[rSCAN] Hf3Sc3CoSb2 [P-62m]: E_f = -0.6 eV atom⁻¹
[LDA] rhombohedral Hf2Mn3Ru [R-3m, No. 166] (remark: doubtful): E_f = -0.3 eV atom⁻¹
[HSE06] orthorhombic Ti4N3O [Cmmm, No. 65]: E_f = -2.0 eV atom⁻¹
[r²SCAN] orthorhombic Zr2Co2Cu [Immm, No. 71]: E_f = -0.2 eV atom⁻¹
[rev-vdW-DF2] triclinic InC4O2F2 [P-1, No. 2]: E_f = -0.9 eV atom⁻¹
[LAK] tetragonal La2PdZnSb2O2 [P-4m2, No. 115] (remark: doubtful: it includes the strain energy of another functional's geometry): E_f = -2.0 eV atom⁻¹
[PBEsol] rhombohedral Ag8SF6 [R-3, No. 148]: E_f = -0.8 eV atom⁻¹
[HSE06] orthorhombic VCr5 [Cmmm, No. 65] (remark: doubtful: it includes the strain energy of another functional's geometry): E_f = 0.8 eV atom⁻¹